Calculated properties

WC gives ReO3-type titanous fluoride a net magnetic moment μ of 0.25 μB per atom. revPBE gives Ba2 O6 Ru1 Ta1 in Fm3̄m, cubic a net magnetic moment μ of 0.10 μB per atom. PBE+U predicts that K2CoGe2O6 in C2221 has a net magnetic moment μ of 0.27 μB per atom. PBE gives CoNi2Cu in R3m (-2.4% uniaxial strain along [11-20]) a net magnetic moment μ of 0.68 μB per atom.